PET-MAD-S 1.6 (machine-learned potential) gives the (11-20) surface of Li2ClBr (P3m1) (12.0 Å film) a surface energy of 0.21 J/m2.

r2SCAN+D3(BJ) gives Zn$_2$Sc$_3$GaO$_8$ (R-3m, rhombohedral) a longitudinal speed of sound in a polycrystal of 7.585 km/s, a transverse speed of sound in a polycrystal of 4.021 km/s and an elastic Debye temperature of 594.9 K.